HSE06 predicts that ordered Ba0.5Sr0.5IBr [#31] (remark: doubtful: it includes the strain energy of another functional's geometry) has a ΔH_mix relative to BaIBr (Pnma) and SrIBr (Pnma) of 5.236 meV/atom.
rev-vdW-DF2 gives BaSr3I4Br4 [Pm] (remark: doubtful: it includes the strain energy of another functional's geometry) a ΔH_mix relative to BaIBr (Pnma) and SrIBr (Pnma) of 3.537 meV/atom.